DFT results

hexagonal GaN (P6₃mc), nitrogen recoil atom, wurtzite structure, bonded to 4 Ga, 192-atom cell at 0 K, kicked along [-0.37 1 -0.63 0.32], 20° from pointing at a bonded neighbour, on a line that passes 0.7 Å from the Ga atom 1.8 Å ahead, one trajectory after a recoil of 29.7 eV; PBEsol on r²SCAN geometries (remark: not checked against measurements; may depend on the k-points and the cell's size); potential energy over the perfect crystal's (at the trajectory's highest frame) 21.56 eV
Sb₂Te₃, tellurium recoil atom, tetradymite structure, bonded to 3 Sb, 140-atom cell at 0 K, at r2SCAN+rVV10's lattice, kicked along [0.68 -1 0.32 0.05], 28° from pointing at a bonded neighbour, on a line that passes 1.2 Å from the Te atom 4.1 Å ahead, one trajectory after a recoil of 18.8 eV; r2SCAN meta-GGA (remark: not checked against measurements); potential energy over the perfect crystal's (at the trajectory's highest frame) 12.10 eV
HfO₂, oxygen recoil atom, monoclinic baddeleyite structure, axes a < b < c, β = 99°, bonded to 3 Hf, 192-atom cell at 0 K, kicked about 3° off [-100], 59° from pointing at a bonded neighbour, on a line that passes 1.0 Å from the Hf atom 3.4 Å ahead, one trajectory after a recoil of 42.8 eV; HSE06 on r²SCAN geometries (remark: not checked against measurements; the pseudopotentials are a few % off in the closest collision); potential energy over the perfect crystal's (at the trajectory's highest frame) 34.03 eV
cubic BN (F4̄3m), nitrogen recoil atom, bonded to 4 B, 184-atom cell at 0 K, kicked along [0.75 0.4 1], 54° from pointing at a bonded neighbour, on a line that passes 0.9 Å from the N atom 2.4 Å ahead, one trajectory after a recoil of 32.6 eV; PBEsol on r²SCAN geometries (remark: not checked against measurements); potential energy over the perfect crystal's (at the trajectory's highest frame) 25.20 eV
cubic AlAs (F4̄3m), arsenic recoil atom, bonded to 4 Al, 144-atom cell at 0 K, kicked along [0.32 -0.48 1], 26° from pointing at a bonded neighbour, on a line that passes 1.1 Å from the Al atom 2.2 Å ahead, one trajectory after a recoil of 18.8 eV; PBEsol on r²SCAN geometries (remark: not checked against measurements); potential energy over the perfect crystal's (at the trajectory's highest frame) 13.26 eV
Si₂N₂O, oxygen recoil atom, sinoite structure, axes c < b < a, bonded to 2 Si, 200-atom cell at 0 K, kicked along [-0.15 1 0.99], 64° from pointing at a bonded neighbour, on a line that passes 0.7 Å from the O atom 3.3 Å ahead, one trajectory after a recoil of 15.7 eV; RPBE on r²SCAN geometries (remark: not checked against measurements); potential energy over the perfect crystal's (at the trajectory's highest frame) 12.06 eV
WS₂, tungsten recoil atom, 2H polytype, bonded to 6 S, 150-atom cell at 0 K, at r2SCAN+rVV10's lattice, kicked about 3° off the line of one of its bonds, towards that neighbour, 3° from pointing at a bonded neighbour, 130° from the c axis, on a line that passes 0.1 Å from the S atom 2.4 Å ahead, one trajectory after a recoil of 27.1 eV; r2SCAN meta-GGA (remark: not checked against measurements); potential energy over the perfect crystal's (at the trajectory's highest frame) 21.53 eV
cubic GaSb (F4̄3m), antimony recoil atom, bonded to 4 Ga, 144-atom cell at 0 K, kicked about 3° off [111], 68° from pointing at a bonded neighbour, on a line that passes 2.3 Å from the Ga atom 4.5 Å ahead, one trajectory after a recoil of 11.9 eV; r2SCAN meta-GGA (remark: not checked against measurements); potential energy over the perfect crystal's (at the trajectory's highest frame) 10.31 eV
ZnGaInO₄, oxygen recoil atom, layered, Ga/Zn-ordered structure, axes b < a < c, bonded to 1 Ga and 3 In, 182-atom cell at 0 K, kicked along [-1 0.76 0.51], 20° from pointing at a bonded neighbour, on a line that passes 0.8 Å from the In atom 2.1 Å ahead, one trajectory after a recoil of 29.7 eV; r2SCAN meta-GGA (remark: not checked against measurements; may be off, as a trajectory didn't conserve energy well; may depend on the k-points and the cell's size); potential energy over the perfect crystal's (at the trajectory's highest frame) 19.94 eV
WSe₂, selenium recoil atom, 2H polytype, bonded to 3 W, 168-atom cell at 0 K, at r2SCAN+rVV10's lattice, kicked about 3° off [11-20], 47° from pointing at a bonded neighbour, on a line that passes 0.2 Å from the Se atom 3.3 Å ahead, one trajectory after a recoil of 29.7 eV; r²SCAN molecular dynamics; potential energy over the perfect crystal's (at 6.63 fs) 1.90 eV; potential energy over the perfect crystal's (at 8 fs) 2.74 eV; potential energy over the perfect crystal's (at 12.24 fs) 5.91 eV; potential energy over the perfect crystal's (at 18.44 fs) 10.90 eV; potential energy over the perfect crystal's (at 28.74 fs) 13.72 eV; potential energy over the perfect crystal's (at 41.1 fs) 10.64 eV
cubic GaP (F4̄3m), phosphorus recoil atom, bonded to 4 Ga, 144-atom cell at 0 K, kicked along [-0.08 -1 -0.75], 33° from pointing at a bonded neighbour, on a line that passes 0.6 Å from the P atom 3.8 Å ahead, one trajectory after a recoil of 20.6 eV; RPBE on r²SCAN geometries (remark: not checked against measurements); potential energy over the perfect crystal's (at the trajectory's highest frame) 14.94 eV
MoS₂, molybdenum recoil atom, 2H polytype, bonded to 6 S, 150-atom cell at 0 K, at r2SCAN+rVV10's lattice, kicked along [-1 0.52 0.48 0.11], 36° from pointing at a bonded neighbour, on a line that passes 0.9 Å from the Mo atom 3.0 Å ahead, one trajectory after a recoil of 32.6 eV; PBEsol on r²SCAN geometries (remark: not checked against measurements); potential energy over the perfect crystal's (at the trajectory's highest frame) 22.88 eV
cubic AlSb (F4̄3m), antimony recoil atom, bonded to 4 Al, 144-atom cell at 0 K, kicked along [-0.08 -1 -0.75], 33° from pointing at a bonded neighbour, on a line that passes 0.7 Å from the Sb atom 4.3 Å ahead, one trajectory after a recoil of 24.8 eV; PBEsol on r²SCAN geometries (remark: not checked against measurements); potential energy over the perfect crystal's (at the trajectory's highest frame) 16.14 eV
AlF₃, aluminum recoil atom, α-AlF3 structure, bonded to 6 F, 176-atom cell at 0 K, kicked along [0.3 0.7 -1 0.59], 9° from pointing at a bonded neighbour, on a line that passes 0.3 Å from the F atom 1.8 Å ahead, one trajectory after a recoil of 67.5 eV; RPBE on r²SCAN geometries (remark: not checked against measurements); potential energy over the perfect crystal's (at the trajectory's highest frame) 45.80 eV
GaInAs₂, arsenic recoil atom, CuAu-ordered zinc blende structure, bonded to 2 Ga and 2 In, 144-atom cell at 0 K, kicked along [1 -0.03 0.14], 47° from pointing at a bonded neighbour, on a line that passes 1.8 Å from the Ga atom 4.5 Å ahead, one trajectory after a recoil of 11.9 eV; r2SCAN meta-GGA (remark: not checked against measurements); potential energy over the perfect crystal's (at the trajectory's highest frame) 9.40 eV
hexagonal SiC (P6₃mc), carbon recoil atom, 4H polytype, on one of the polytype's inequivalent sites, bonded to 4 Si, 192-atom cell at 0 K, kicked about 3° off the line of one of its bonds, away from that neighbour, 68° from pointing at a bonded neighbour, 112° from the c axis, on a line that passes 1.6 Å from the Si atom 3.2 Å ahead, one trajectory after a recoil of 22.6 eV; HSE06 on r²SCAN geometries (remark: not checked against measurements); potential energy over the perfect crystal's (at the trajectory's highest frame) 19.30 eV